Calculated properties

PBEsol on r2SCAN+rVV10 geometries run on freestanding (001)-oriented rutile GeO2 (P42/mnm) film 10 cation layers thick, 2×2 supercell, 8 H2O adsorbed on each surface per 78 Å² cell (remark: not checked against measurements) finished: total energy minus the energies of bulk rutile (P42/mnm) and isolated H2O at 0 K = -135.9 meV per cation
G0W0@ωB97X-D3(BJ)//ωB97X-D3(BJ) run on gaseous ScH2(NH2), name: amidodihydridoscandium (remark: not checked against measurements) finished: electron binding energy of occupied level 7, numbered downward from the highest with degenerate levels taken together = 39.3 eV
PBEsol run on wurtzite GaN with Li on 8.33% of the cation sites and Si on 16.7% of the cation sites, stress-free, one quasi-random Ga36Si8Li4N48 cell, uniform polarization reversal through the layered hexagonal structure (remark: not checked against measurements) finished: ΔE_sw (switching barrier) = 443.3 meV per formula unit, end-point energy difference of the switching path (final minus initial) at fixed dopant arrangement = -1.2 meV per formula unit, P_s = ΔP/2 along the c axis = 138.7 μC cm⁻²
LAK on r2SCAN geometries run on a-GaZnO (Ga:Zn = 1:1), O atom (bonded to 2 Ga and 1 Zn; to 3 Ga without the defect; 1.63 Å from the defect) at an O vacancy (charge +2; the missing O was bonded to 2 Ga and 1 Zn; nearest metals Ga at 2.0 Å, Ga at 2.1 Å, Zn at 2.1 Å, Ga at 2.2 Å and Ga at 3.2 Å) (remark: such values missed their lab check; a learned potential made the glass; includes a lasting rearrangement of the glass) finished: C_Q(¹⁷O) = -3.81 MHz
LDA run on antipolar orthorhombic (Pbca) HfO2 with Be on 3.12% of the cation sites and compensating vacancies on 1.56% of the O sites, clamped to the polar phase's (111) plane at -2% biaxial strain, in its own lowest orientation, one quasi-random Hf31BeO63 cell (remark: not checked against measurements) finished: energy relative to the polar orthorhombic Pca2_1 film = -21.4 meV per formula unit
HSE06 ΔSCF on r2SCAN+rVV10 geometries run on hydroxylated monoclinic HfO2(-111), with 2.3 terminal OH, 2.3 bridging OH and 2.3 H2O per nm², C atom (in C4F5; bonded to 2 F and C) of reacted hexafluorobutadiene (split into F (on Hf) and C4F5 (on O)), coverage 0.76 per nm² (remark: not checked against measurements; other products may be lower; less sure, as electrons probably drifted into a level that the hole pulls down) finished: C 1s CLS vs. the C site with 2 F and one C as bonded neighbors in gas-phase C4F6 = -2.07 eV
transition-state theory with Eckart tunneling on PBE0-D3(BJ)//ωB97X-D3(BJ) run on the gas-phase reaction Hf(CH3O)(MeCp)2(CH3) + Si(O)(OSiH3)2 → Hf(OSi(OSiH3)2(cyclo[C(CH3)CHCHCHCH]))(CH3O)(MeCp)(CH3), second reactant: a molecular model of a silanone, which is an Si=O; surface modeled: silica (remark: not checked against measurements) finished: log₁₀ of the second-order rate constant (cm³ molecule⁻¹ s⁻¹) in the infinite-pressure limit at 100 °C = -18.6, log₁₀ of the second-order rate constant (cm³ molecule⁻¹ s⁻¹) in the infinite-pressure limit at 200 °C = -18.1, log₁₀ of the second-order rate constant (cm³ molecule⁻¹ s⁻¹) in the infinite-pressure limit at 300 °C = -17.7, log₁₀ of the second-order rate constant (cm³ molecule⁻¹ s⁻¹) in the infinite-pressure limit at 400 °C = -17.4
r2SCAN+rVV10 run on α-MoO3(010) (initially bare) at a coverage of 10.8 HF/nm², A = 1.29 nm² per surface cell (remark: a rebuilt layer, which a real surface needn't reach; from a provisional projection; the slab may be too thin) finished: mean ICOHP per H-O bond, added H with 1 O neighbors = -8.78 eV, average H–O ICOBI of added H atoms coordinated to 1 O = 0.68
RPBE on r2SCAN geometries run on TaSi2 (tantalum disilicide) in P6222, migration of the vanadium interstitial (remark: not checked against measurements) finished: E_m (3D) = 1.46 eV, solution energy at the highest saddle point, relative to bulk V = 4.92 eV
r2SCAN+rVV10 run on hydrogenated amorphous silicon, with 10% H (modelled as H12Si108), reaction Si-Si + H2S → Si-SH + H-Si of one molecule with one Si-Si bond, at one 2.39 Å bond picked for a low transition state, with the attacked Si bonded to 4 Si, and the leaving Si to 4 Si at angles of 94°, 120° and 124° to the bond, with the molecule beside it, before it reacts (remark: a learned potential made the glass) finished: r(Si_attacked···Si_leaving) = 2.38 Å, internuclear distance r between the attacked silicon and the sulfur of the attacking molecule = 2.89 Å, internuclear distance r from the transferred H to the S of the attacking molecule = 1.36 Å, d(Si_leaving–H_transferred) = 3.06 Å
CCSD(T)//ωB97X-D3(BJ) run on gaseous SiPhF3, name: trifluoro(phenyl)silane (remark: not checked against measurements) finished: vertical ionisation energy (VIE) = 9.91 eV, IE_ad = 9.56 eV
r2SCAN+rVV10 run on β-PbF2(111), reaction PbI* + F* + SiI4(g) → PbI2* + SiFI3(g) at a top Pb atom (originally bonded to 7 F), 1.35 nm² cell (remark: not checked against measurements; may include a rearrangement of the surface) finished: energy of reaction for ligand uptake = -1.11 eV